* IrCo4Ni3 (space group P3m1), (11-20) surface, 3.8 Å film: DFT-PBEsol calculated band gap 0.00 eV
* orthorhombic IrCoNiAl3 (space group No. 38), Vac_Co[0] defect, cell size N_atoms = 24: PBEsol+DMFT largest lasting moment of a d shell in the paramagnet 0.285 μB, largest instantaneous moment of a d shell 1.356 μB
* tetragonal In2GaP2Sb (100) surface (space group No. 119), 10.5 Å thick film: HISS calculated band gap 1.14 eV
* TaSn3S4Se4 (space group P2/m): MS-B86bl density of states within about 0.4 eV of the Fermi level 0.163 states/eV per atom